Computed values

a Ge vacancy near the interface of SiO2 on Si0.5Ge0.5(001) strained to Si, 4.9 Å into the Si0.5Ge0.5 from interface 1, at a site bonded to 2 Ge + 2 Si
functional: HISS
remark: one site in one model; the same calculation in HSE06 missed its lab check
effective electron correlation energy, U_eff, of the defect in charge state 0: 0.32 eV

Rh (space group Fm-3m), adsorbed atomic H on the (111) surface, unreconstructed, with the B step (close-packed, with a triangular microfacet), on the vicinal (332) surface with terraces 12.3 Å wide, one H per 8.0 Å of step, with H at the step, in an fcc hollow, bonded to 2 Rh of the step's edge and 1 Rh of the terrace
functional: GGA-PBEsol
remark: converged only to about 0.04 eV
work function change relative to the clean surface: 0.05 eV